First-principles data

intermetallic Rh$_{8}$Pt$_{3}$ [C2/m] | r2SCAN | avg. Bader charge (Rh): 0.11 e | avg. Bader charge (Pt): -0.29 e
Ca2Ni2Ge [C2/c] | r2SCAN | unscreened Drude plasma frequency ħω_p: 3.14 eV | smallest eigenvalue of the unscreened plasma frequency tensor: 1.86 eV | lowest plasmon energy: 12.88 eV | localized surface plasmon resonance quality factor −ε$_{1}$/ε$_{2}$ at 633 nm: 0.17 | solar absorptance α$_{s}$ (opaque): 44 % | fraction of daylight transmitted by a 10-nm-thick film: 33 %
strontium iron palladium oxide (Sr$_{2}$FePdO$_{6}$) [R-3] | r²SCAN+U | Sr 4d partial density of states at the Fermi level per eV per Sr atom: 0.057 | Fe 3d partial density of states at the Fermi level per eV per Fe atom: 0.12 | Pd 4d partial density of states at the Fermi level per eV per Pd atom: 0.97 | O 2p partial density of states at the Fermi level per eV per O atom: 0.53
intermetallic Ag$_{5}$Zn$_{4}$ [I4/mmm] | r2SCAN | small-sphere absorption in water over the 400–700 nm range: 21 μm²/μm³ | small-sphere absorption in water over the 700–1350 nm range: 1.0 μm²/μm³
praseodymium europium copper sulfide (PrEuCuS$_{3}$) [Pnma] | r2SCAN | Pr 5d PDOS per atom integrated over occupied states: 1.9 | Eu 5d PDOS per atom integrated over occupied states: 1.5 | Eu 4f PDOS per atom integrated over occupied states: 6.9 | europium 4f band centre (filled states only, valence band top at zero): -0.09 eV | Cu 3d PDOS per atom integrated over occupied states: 9.7 | copper 3d band centre (filled states only, valence band top at zero): -3.08 eV
platinum gallium boride (Pt$_{3}$GaB) [R32] | r2SCAN | compression modulus: 187 GPa
calcium silver aluminum silicide (CaAg$_{4}$Al$_{8}$Si) [P4mm] | r2SCAN | unscreened Drude plasma frequency ħω_p: 4.89 eV | smallest eigenvalue of the unscreened plasma frequency tensor: 2.91 eV | lowest plasmon energy: 13.70 eV | solar absorptance α$_{s}$ (opaque): 37 % | fraction of daylight transmitted by a 10-nm-thick film: 23 % | spectral width of the indefinite-permittivity range: 0.00 eV
intermetallic Ta$_{2}$Nb$_{3}$W$_{2}$ [C2/m] | r2SCAN | ⟨V$_{Bader}$⟩(Ta): 16.9 Å^3 | ⟨V$_{Bader}$⟩(Nb): 16.0 Å^3 | ⟨V$_{Bader}$⟩(W): 19.8 Å^3
intermetallic V$_{2}$Ni$_{9}$Sn [P4/mmm] | r2SCAN | colour parameter L*: 85 | CIE 1976 a* coordinate: 1 | b* value: 1 | C* value in CIELAB color space: 1
vanadium nickel phosphide (V$_{5}$Ni$_{4}$P$_{4}$) [I4/m] | r2SCAN | plasma frequency: 2.31 eV | root-mean-square Fermi velocity: 2.01 ×10⁵ m/s | resistivity–mean free path product (ρλ): 19.4 ×10⁻¹⁶ Ω m² | ω$_{p}$,min: 2.30 eV | maximum plasma energy ħω_p: 2.34 eV | electrical resistivity times electron mean free path (ρ·λ) for transport along the best axis: 18.6 ×10⁻¹⁶ Ω m²
copper protactinium fluoride (Cu$_{2}$PaF$_{8}$) [I-42m] | r2SCAN | formation enthalpy: -2.91 eV per atom
BiSmCaSrO$_{6}$ [P-1] | r2SCAN | electron effective mass: 0.64 m_0
La$_{4}$NSe$_{2}$S [P2/m] | r²SCAN+rVV10 | reflectance at 450 nm: 17 % | reflectance at 550 nm: 8 % | reflectance at 633 nm: 33 % | reflectance at 650 nm: 40 %
intermetallic LaZr$_{8}$ [I4/mmm] | r2SCAN | avg. Bader charge (La): 0.19 e | avg. Bader charge (Zr): -0.02 e
potassium thallium iodide (K$_{2}$TlI$_{3}$) [Immm] | r²SCAN+rVV10 | energy separation between the two highest valence bands: 0.76 eV
intermetallic WRh$_{2}$Pt$_{2}$ [C2/m] | r2SCAN | real part of the relative permittivity at 633 nm: -2.1 | ε″(633 nm): 45
lanthanum palladium germanide (La$_{3}$Pd$_{4}$Ge$_{2}$) [C2/m] | r2SCAN | 46 component of the elastic stiffness tensor in Voigt notation: -2.3 GPa
Sc3CuIn2 [P4/mmm] | r2SCAN | log-log slope of magnetic moment versus volume: 0.59 | bulk modulus B: 78.8 GPa
CsRbSe$_{2}$H$_{2}$ [I4/m] | r²SCAN+rVV10 shifted to the HSE06 gap | zero-frequency electronic refractive index: 1.93 | high-frequency dielectric constant: 3.71 | index of refraction n for 589 nm light: 2.00 | birefringence Δn at long wavelengths: 0.106 | birefringence at 589 nm: 0.126 | Abbe number: 19
Na2SrNpO4 [P2/m] | r2SCAN | electron effective mass: 3.40 m_0
Sc$_{4}$SiC$_{2}$S [P-6m2] | r2SCAN | plasma frequency: 3.52 eV | root-mean-square Fermi velocity: 9.43 ×10⁵ m/s | resistivity–mean free path product (ρλ): 37.6 ×10⁻¹⁶ Ω m² | ω$_{p}$,min: 0.08 eV | maximum plasma energy ħω_p: 4.31 eV | electrical resistivity times electron mean free path (ρ·λ) for transport along the best axis: 25.1 ×10⁻¹⁶ Ω m²
V4Cr3Ir [P4/mmm] | r2SCAN | average vanadium spin moment with its induced spin polarisation included: 0.99 μB
intermetallic Mg$_{2}$CuAu$_{4}$In [R-3m] | r2SCAN | modulus of rigidity (G): 18.6 GPa | modulus of elasticity: 52.7 GPa | Poisson coefficient: 0.42 | density ρ: 12.2 g/cm³ | bulk modulus B: 107 GPa | universal anisotropy factor A$_{U}$: 27
sodium magnesium manganese bromide (NaMg$_{2}$MnBr$_{8}$) [P2/m] | HSE06 | computed lowest direct bandgap: 1.21 eV
intermetallic RhGa$_{3}$ [P4$_{2}$/mnm] | r2SCAN | absorptive part ε$_{2}$ of the interband dielectric function averaged from 800 to 2500 nm: 27
BeP2 [C2/c] | GW (G0W0@r²SCAN) | computed lowest direct bandgap: 1.89 eV | QP weight at the VBM: 0.78 | quasi-particle pole strength at the conduction band bottom: 0.79
niobium gold tin boride (Nb$_{4}$AuSnB$_{2}$) [P-6m2] | r2SCAN | plasma frequency: 3.28 eV | root-mean-square Fermi velocity: 3.71 ×10⁵ m/s | resistivity–mean free path product (ρλ): 19.9 ×10⁻¹⁶ Ω m² | ω$_{p}$,min: 2.19 eV | maximum plasma energy ħω_p: 3.71 eV | electrical resistivity times electron mean free path (ρ·λ) for transport along the best axis: 16.3 ×10⁻¹⁶ Ω m²
Y2PdSn2 [C2/m] | r2SCAN | J$_{s}$: 0.048 T | spin polarization ratio at the Fermi level: 49 %
intermetallic YIr$_{3}$Cu$_{2}$ [P6/mmm] | r2SCAN | magnetic moment per atom: 0.00 μB/atom
CaAg4Au8 [I4/mmm] | r2SCAN | imaginary part of the dielectric constant due to interband transitions at 3 eV: 6.6 | imaginary part of the dielectric constant due to interband transitions at 5 eV: 4.8
intermetallic Ta$_{3}$Fe$_{8}$Al [P3m1] | r2SCAN | Ta 5d partial density of states at the Fermi level per eV per Ta atom: 0.78 | Fe 3d partial density of states at the Fermi level per eV per Fe atom: 0.47 | Al 3p partial density of states at the Fermi level per eV per Al atom: 0.23
PtYGeSi [Cmcm] | r2SCAN | resistivity–mean free path product along the worst axis: 28.4 ×10⁻¹⁶ Ω m²